Simulation summary

formula & case & theory & remark & result \\
\hline
Mg on Ga's site with added H near the interface of pseudomorphic Al0.25Ga0.75N on GaN(0001) & 4.0 Å into the Al0.25Ga0.75N from interface 1, the Ga face, (0001), of GaN against Al0.25Ga0.75N & r2SCAN & one site in one model; not checked against measurements & H binding energy E$_{b}$ (free-atom reference, E$_{F}$ at the GaN VBM, positive = bound) 3.39 eV; energy released on binding a free H atom with the Fermi level in the middle of the GaN band gap 2.21 eV; E$_{b}$ vs. free H atom (E$_{F}$ = E$_{c}$ of GaN, > 0 if bound) 1.03 eV \\
SiO$_{2}$(101) (α-cristobalite, single SiOH: 4.9 nm⁻²) & O atom (in Cl2HO3Si; bonded to H and O; accepting an H bond from O, donating an H bond to O) of the adsorbed product of the step O-SiHCl2* + O3 → O-SiCl2(OOOH)* (earlier: SiHCl3 binds at O-H and loses Cl as HCl), coverage 0.61 per nm² & r²SCAN+rVV10 & the product may have lower forms & d(O–H) 0.99 Å; bond distance R(O–O) 1.40 Å; H···A distance as acceptor A in O–H···A 2.10 Å; d(H···O) of the donated H-bond 1.82 Å; height z (z = 0 at the top heavy atom of the adsorbate-free surface) 1.1 Å \\